Task: estimate the r²SCAN result for C6H4MoN6O8Zn2 (I-42m).
Answer: r2SCAN band gap without spin-orbit coupling 2.76 eV

Q: What does r²SCAN give for Sr2Bi4Ti5O18 (P1)?
A: The r2SCAN band gap without spin-orbit coupling is 2.67 eV.

Q: What does r²SCAN give for KLiTlBi (R3m)?
A: The r2SCAN band gap without spin-orbit coupling is 0.26 eV.

Q: What does r²SCAN give for AlTaO4 (Cmmm)?
A: The r2SCAN band gap without spin-orbit coupling is 2.41 eV.

Task: estimate the r²SCAN result for Tl4SnS4 (P21/c).
Answer: r2SCAN band gap without spin-orbit coupling 1.83 eV
Measurements on it find a band gap of 1.31 eV.

Q: What does r²SCAN give for MgNbIrZn (F-43m)?
A: The r2SCAN band gap without spin-orbit coupling is 0.95 eV.

Task: estimate the r²SCAN result for K2MgHfTe4 (P2/m).
Answer: r2SCAN band gap without spin-orbit coupling 0.71 eV

Q: What does r²SCAN give for SrInSe2 (P1)?
A: The r2SCAN band gap without spin-orbit coupling is 1.43 eV.

Q: What does r²SCAN give for BiCdSe2Cl (C2/m)?
A: The r2SCAN band gap without spin-orbit coupling is 1.65 eV.

Task: estimate the r²SCAN result for WMoTe2Se2 (P-3m1).
Answer: r2SCAN band gap without spin-orbit coupling 0.73 eV

Task: estimate the r²SCAN result for cesium hexachloropalladate(IV) (Cs2PdCl6) (Fm-3m).
Answer: r2SCAN band gap without spin-orbit coupling 1.53 eV

Task: estimate the r²SCAN result for Ag2HgSeCl2 (Cmc21).
Answer: r2SCAN band gap without spin-orbit coupling 1.46 eV

Q: What does r²SCAN give for Cs3Tl(SO4)2 (P-3m1)?
A: The r2SCAN band gap without spin-orbit coupling is 4.80 eV.

Q: What does r²SCAN give for ZnZr(SO4)3 (R3c)?
A: The r2SCAN band gap without spin-orbit coupling is 4.67 eV.

Task: estimate the r²SCAN result for CaYCuSe3 (Cmcm).
Answer: r2SCAN band gap without spin-orbit coupling 1.31 eV

Q: What does r²SCAN give for Li2MgPdF6 (P1)?
A: The r2SCAN band gap without spin-orbit coupling is 1.69 eV.

Q: What does r²SCAN give for NaRa2AmO6 (Fm-3m)?
A: The r2SCAN band gap without spin-orbit coupling is 1.62 eV.

Q: What does r²SCAN give for CsTlSbF5 (Cmcm)?
A: The r2SCAN band gap without spin-orbit coupling is 4.59 eV.

Q: What does r²SCAN give for C4H8O2S2 (P21/c)?
A: The r2SCAN band gap without spin-orbit coupling is 4.64 eV.

Q: What does r²SCAN give for C12H19NO2 (Cc)?
A: The r2SCAN band gap without spin-orbit coupling is 5.28 eV.

Task: estimate the r²SCAN result for ordered Hg0.5Cd0.5Te (Pbcn).
Answer: r2SCAN band gap without spin-orbit coupling 1.06 eV

Q: What does r²SCAN give for Na4PbSi2S6 (C2)?
A: The r2SCAN band gap without spin-orbit coupling is 2.67 eV.

Q: What does r²SCAN give for CaInTaO5 (C2/c)?
A: The r2SCAN band gap without spin-orbit coupling is 3.20 eV.

Task: estimate the r²SCAN result for Rb2NaYBr6 (P21/c).
Answer: r2SCAN band gap without spin-orbit coupling 4.96 eV

Q: What does r²SCAN give for C13H18N4O3 (C2/c)?
A: The r2SCAN band gap without spin-orbit coupling is 3.37 eV.

Task: estimate the r²SCAN result for C16H23N3O6 (P1).
Answer: r2SCAN band gap without spin-orbit coupling 2.85 eV

Task: estimate the r²SCAN result for C5H7NO3 (Fdd2).
Answer: r2SCAN band gap without spin-orbit coupling 3.99 eV

Task: estimate the r²SCAN result for CaBiAlO4 (Cmcm).
Answer: r2SCAN band gap without spin-orbit coupling 2.28 eV

Task: estimate the r²SCAN result for C11H7NO2 (P-1).
Answer: r2SCAN band gap without spin-orbit coupling 1.94 eV

Task: estimate the r²SCAN result for silver trifluoride (AgF3) (P6122).
Answer: r2SCAN band gap without spin-orbit coupling 0.68 eV

Q: What does r²SCAN give for C4H20I8N2O4Sb2 (P21/c)?
A: The r2SCAN band gap without spin-orbit coupling is 2.22 eV.

Task: estimate the r²SCAN result for Rb2TeO3 (P-3).
Answer: r2SCAN band gap without spin-orbit coupling 3.93 eV